Calculated properties

Crystal  System  Method  Remark  Result
Ge in place of one W atom 2.2 Å below the W(110) surface  -  RPBE on rescaled rev-vdW-DF2 geometries  the same calculation in rev-vdW-DF2 missed its lab check on pure metals  substitutional energy of Ge at the W site (μ_Ge and μ_W from the pure solids) 1.36 eV; E_seg (vs. equivalent site 4.4 Å deep, negative when this site is preferred) 0.17 eV
Ge  lattice vacancy (V_Ge), minimum-energy configuration at every charge state  HSE06  the spin is unsure  algebraically smallest eigenvalue of Pij, the elastic dipole tensor, in the 0 charge state (positive if the crystal expands) -14.6 eV; P2 (q = 0), elastic dipole tensor eigenvalue with P1 ≤ P2 ≤ P3 (positive for expansion) -14.6 eV; largest principal value of the elastic dipole tensor in charge state 0 (positive for lattice expansion) 0.4 eV
zb-AlN:Er with Er on 25% of cation sites  0 GPa, Al36Er12N48 quasirandom supercell, single configuration  HSE06 on r2SCAN+rVV10 geometries  this method missed its lab check; 4f levels left out  calculated bandgap energy (counting any defect levels) 3.98 eV
amorphous TaN with one added Zr atom  largest-void insertion with ionic relaxation, mean of the per-site values  PBEsol on r2SCAN geometries  the same calculation in r2SCAN missed its lab check; a learned potential made the glass; single hops understate the barrier to diffusion  lowest barrier for a single hop 2.59 eV; solution energy at the saddle point of the lowest-barrier hop, relative to bulk Zr 0.99 eV